Simulation summary

According to PBE0-D3(BJ)/SMD//B3LYP-D4, the breaking of the Ge-Si bond in a cluster model of SiGe, Ge(SiH3)(OH)F-SiH3, on reaction with OH⁻ in the aqueous phase (explicit solvation by 3 further H2O, 1 mol dm⁻³ etchant, by an associative mechanism) (remark: this method missed its lab check) has a G(reactant complex) − G(separated reactants) at 25 °C of -1.2 kJ/mol, a ΔG‡(TS1) vs. separated reactants (Ge–O formation + H transfer, 25 °C) of 15.8 kJ/mol, a relative free energy ΔG of the adduct IM1 at 25 °C (separated reactants taken as zero) of -9.1 kJ/mol, a G(TS2) − G(separated reactants) for the Ge–Si bond-breaking step at 25 °C of 71.3 kJ/mol, a free energy of intermediate 2, with the bond cleaved and a new group on the centre, relative to the isolated reactants at 25 °C of 66.4 kJ/mol and a TS3 free energy referenced to the free reactants (H transfer, 25 °C) of 70.4 kJ/mol.
According to r2SCAN+rVV10, the band of the O-H stretch of OH bonded to Hf (the highest in wavenumber of 3 such; one mode per cell) at the reacting site before the step Hf-O-H* + SiH(NMe2)3 → Hf-O-SiH(NMe2)2* + HNMe2 (earlier: HfCl4 binds at O-H and loses Cl as HCl, then H2O replaces the grafted group's Cl with OH, releasing HCl (three times)) on α-cristobalite SiO2(101) with 4.9 single silanols per nm² (1.6 nm² cell) has an average interatomic distance in the bonds that stretch of 0.954 Å and a longitudinal interatomic force constant (Cartesian IFC) of the bond of 53.3 eV/Å².
According to r²SCAN, interstitial Ga in low-density vitreous SiO2 (defect charge +1, ensemble average over cells) (remark: the glass is a bond-switching model) has a Bader charge on the gallium (Ga) atom before migration of 0.89 e, a M_tot at the migration IS of 0.0 μB, a nearest-neighbor distance of Ga in the initial state of migration of 2.44 Å and a deformation energy of the glass, initial site of the hop of 0.35 eV.
At the PBEsol with a finer k-mesh on r2SCAN+rVV10 geometries level, an O-terminated RuO2(100) / Hf0.5Zr0.5O2 (001) (monoclinic, space group P21/c) / O-terminated RuO2(100) capacitor with shorted electrodes (8 cation planes thick, ordered alloy, clamped to the polar phase's lattice, twofold axis a along the polar phase's long axis, rutile RuO2 strained to fit the film, abrupt single-domain model) (remark: not checked against measurements; an energy is sensitive to spin; the reference film became distorted at an interface) shows a change in the capacitor's total energy on going from the polar film to this phase of -2 meV per formula unit.
According to r2SCAN+rVV10, one adsorbed zinc atom on a dimerized Si(100)-(2×1) surface whose dimer atoms each carry a single hydrogen atom has a d(ad–H), shortest, most stable site of 2.95 Å, an adsorption height at the most stable site, measured from the clean surface's topmost atom of -0.36 Å, a QTAIM (Bader) charge at the minimum-energy site of 0.10 e and a size of the adatom's Hirshfeld spin moment at its lowest-energy binding site of 0.00 μB.
According to r²SCAN, the N_O–Zr_La center in hexagonal lanthanum oxide (charge +3, at a 4-fold site of O, C1 symmetry, atom: the defect's N, with 1 O, 1 Zr and 3 La as neighbours) has an on-site force constant along the stiffest axis (all other atoms fixed) of 34.4 eV/Å², an on-site IFC (intermediate axis, other atoms fixed) of 6.89 eV/Å² and a minimum principal value of the onsite force-constant tensor Φ_ii (all other atoms clamped) of 4.12 eV/Å².
According to r2SCAN+rVV10, the reaction Hf-O + H2 → Hf-H + H-O of one molecule with one Hf-O bond in amorphous HfAl2O5 (at one 2.11 Å bond picked as typical, with the attacked Hf bonded to 7 O, and the leaving O to 2 Al and 1 Hf at angles of 100° and 101° to the bond, before the molecule comes) (remark: a learned potential made the glass) has an atoms-in-molecules (AIM) charge on the Hf undergoing attack of 2.63 e and a net atomic charge of the leaving O from Bader analysis of -1.53 e.
At the LAK on r2SCAN geometries level, an O atom (bonded to 2 In and 1 Ga; to 3 In and 1 Ga without the defect; 2.51 Å from the defect) at an O vacancy holding one H (charge -1; as H on metal; the missing O was bonded to 1 In, 1 Ga and 1 Zn; nearest metals In at 1.9 Å, Ga at 2.0 Å, Zn at 2.4 Å, In at 2.5 Å and Ga at 3.0 Å) in amorphous mixed oxide of indium, gallium and zinc in the atomic proportions 3:2:1 (remark: such values missed their lab check; a learned potential made the glass; it may ionize in a larger cell; metals trap two of the electrons, and in HSE06 such forms are almost never as stable as charge +1; includes a lasting rearrangement of the glass) shows a nuclear quadrupole coupling constant C_Q of ¹⁷O of 2.51 MHz.
At the rev-vdW-DF2 level, the reaction Al(EtCp)(CH3)2* → Al(CH3)2* + (EtCp)* on Al/Ni-terminated NiAl(110) (remark: this method missed its lab check; an adsorbate's ring lies on the surface, and has nearly left its metal; no saddle was found on the path) shows an activation energy along the proposed path, from the adsorbed reactant of 0.00 eV.
According to r2SCAN+rVV10, aniline adsorbed on GaN(0001), with three F for every four top Ga atoms (intact molecule, surface coverage 0.95 nm^-2) (remark: not checked against measurements; the slab has an unscreened polarization field; a bond of the surface opens) has an adsorption energy (negative if bound) of -3.25 eV.
At the r²SCAN level, a P_i center in iridium monosilicide (space group Pnma) (kick-out configuration with P on the Si site, in equilibrium with 1 bar P2, provided no compound precipitates) (remark: not checked against measurements; the lowest interstitial has a host atom off its site, which may take a high barrier to reach; in the undisturbed crystal it would dissolve less, bind to vacancies more strongly and perhaps move faster) shows a log₁₀ solubility of P (P/host atomic ratio) at 100 °C of -18.9, a log₁₀ solubility of P (P/host atomic ratio) at 400 °C of -12.5 and a log₁₀ solubility of P (P/host atomic ratio) at 800 °C of -9.5.
At the r²SCAN level, the Al_Ge–N_Ge center in germanium-I (at the measured lattice, charge -2, Cs symmetry, local vibrational mode: the 4th highest of 5, an asymmetric Ge-Al-Ge stretch) (remark: the cell may be too small) shows a harmonic wavenumber ν̃ of 319 cm⁻¹.
According to PBEsol, a single nickel adatom at a close-packed step of Ir(100) (remark: the same calculation in r2SCAN+rVV10 missed its lab check on metal adatoms; functionals disagree on its spin) has a ΔE_ads at the bottom of the step, from the free atom (negative for exothermic adsorption) of -5.780 eV.
According to PBEsol + non-self-consistent spin-orbit coupling on rescaled r2SCAN geometries, an unsupported 1.3-nm-thick nanosheet with (0001) faces, made of tantalum nitride (space group P-6m2) (9 atomic layers thick, Ta-terminated top and bottom, top side covered with 6.7 ordered F adatoms per nm²) (remark: a slightly lower magnetic state may exist) has a DOS(E_F) normalised by the number of atoms in the conductor of 0.205 states/(eV atom).
At the harmonic transition-state theory on rev-vdW-DF2 level, the reaction Al(acac)(CH3)* → Al(CH3)* + acac* on Rh(100) (acac: acetylacetonate) (remark: this method missed its lab check on barriers) shows a log10 k_fwd (s⁻¹) at 200 °C of 1.5, a log10 k_fwd (s⁻¹) at 300 °C of 3.6, a log10 k_fwd (s⁻¹) at 400 °C of 5.1 and a log10 of the site-normalized backward rate constant in s⁻¹ at unit coverages, 300 °C of 7.7.
At the r²SCAN level, a Zn atom (bonded to 3 O; to 4 O without the defect; 2.38 Å from the defect) at an O vacancy holding one H (charge +1; as H on metal; the missing O was bonded to 2 In and 1 Zn; nearest metals In at 2.1 Å, Zn at 2.5 Å, Zn at 2.6 Å, In at 2.7 Å and Zn at 3.2 Å) in amorphous mixed oxide of indium, gallium and zinc in the atomic proportions 2:1:2 (remark: such values missed their lab check; a learned potential made the glass) shows a QCC C_Q for Zn-67 of 54.5 MHz and an electric-field-gradient (EFG) asymmetry η of 0.23.
At the harmonic transition-state theory on RPBE//rev-vdW-DF2 level, Mo(321): BH2OC(CH3)(CHC(CH3)(O))* -> BHOC(CH3)(CHC(CH3)(O))* + H* (remark: a lower, chelated state may have been missed) shows a log10 k_fwd (s⁻¹) at 200 °C of 10.0, a log10 k_fwd (s⁻¹) at 300 °C of 10.6 and a log10 k_fwd (s⁻¹) at 400 °C of 11.0.
According to PBEsol on HSE06 geometries, the Zr_Hf–Cu_i center in monoclinic hafnium oxide (charge 0, spin 1/2, about C1 symmetry, nucleus: Zr with 7 O at 2.10 to 2.32 Å and 1 Cu at 2.55 Å, part of the defect and with the most spin) (remark: hardly checked against measurements for such a metal; this charge is never the stable one; much of the isotropic part may be the PAW potential's error; the isotropic part is numerically unsure by about 3 MHz; the orbital term is left out, and may be large; the isotropic part lacks core polarization) has a ⁹¹Zr isotropic hyperfine coupling constant of 2.62 MHz.
At the r2SCAN+rVV10 level, Gd on Ge's site in Ge4Se3S (space group P-1) (an ordered alloy, on the 2i site with 1 S + 2 Se neighbours at a mean 2.53 Å) shows a Bader charge on Gd for defect charge state q = +1 of 1.86 e.
At the rev-vdW-DF2 level, Al(CH3CH(CH2)CH3)2(N(CH3)2) adsorbed on Al-terminated D023-ZrAl3(110) (remark: this method missed its lab check; some starts fell apart, so it may be short-lived) shows an adsorption energy E_ads (negative = bound) of -2.04 eV and a ΔE_form (ref. Al(s), CH4(g), NH3(g), H2(g)) of 4.69 eV.
According to r2SCAN+rVV10 on rescaled r2SCAN geometries, Cl at a vacancy trap on the B sublattice of zirconium diboride (space group P6/mmm) (vacancy creation plus Cl insertion beside 3 B and 6 Zr, HCl dissociating to supply Cl and give off H2, removed B at the pure element's chemical potential) (remark: not checked against measurements) has a dissolution energy neglecting zero-point vibrations of 8.65 eV and an E_sol incl. r2SCAN ZPE of 8.65 eV.
According to HSE06 (partly with r2SCAN force constants) + T-matrix and Boltzmann transport, a C_O center in wurtzite zinc oxide (defect charge +4, off-center C resembling an interstitial next to a vacancy, scattering by free carriers excluded, 1e20 defects per cm³, mean over crystal directions) (remark: the same calculation in r2SCAN missed its lab check on dopants that give free carriers; the defect's scattering is probably a little low; from a small supercell, whose images affect the defect strongly; rough, as an atom is too loosely held to be harmonic; the force constants are rough) has a lattice thermal conductivity at room temperature with a boundary scattering length of 20 nm of 6.68 W m⁻¹ K⁻¹, a lattice thermal conductivity at room temperature with a boundary scattering length of 100 nm of 9.59 W m⁻¹ K⁻¹ and a lattice thermal conductivity at room temperature with a boundary scattering length of 1000 nm of 12.1 W m⁻¹ K⁻¹.
According to r2SCAN-D4//ωB97X-D3(BJ), the gas-phase ligand transfer SiH[N(CH3)2]3 + SiH2Cl2 → SiCl[N(CH3)2]3 + SiH3Cl (remark: not checked against measurements; part of the path wasn't followed, so the barrier may be higher) has an activation enthalpy at 298 K relative to the separated reactants on the singlet surface of 113.5 kJ/mol.
At the r2SCAN+rVV10//rev-vdW-DF2 level, the cleavage of CNH* into CN* and H* on Al/Cu-terminated η2-CuAl(001) (setting with b shortest and a longest) (remark: not checked against measurements) shows a Δ_rE for separately adsorbed species of -0.60 eV.